At the GFN1-xTB (tight binding) level, orthorhombic In3Al2P5 (Imm2, no. 44) shows an average volume per atom of 24 Å³/atom.
At the PBE level, a neutral O vacancy (V(O)) (site 3 of 3) in tetragonal Ba2YCu3O8 (P4/mmm, no. 123) (28-atom cell) shows an electronic density of states near the Fermi level (within about 0.4 eV) of 0.398 states/eV per atom.